{"compound": "slab model of the orthorhombic Pca21 ZrO2 (011) surface (free-standing, 8 cation layers)", "system": "c-axis polarization, 4 H2O added to each side of the slab, in-plane cell area 38 Å²", "method": "r2SCAN+rVV10", "remark": "not checked against measurements; the bare film is only metastable; some molecules are loosely bound and turn easily; sensitive to the arrangement of H", "IE shift vs. bare film (from bulk E_v, avg. of both faces) [eV]": 0.10}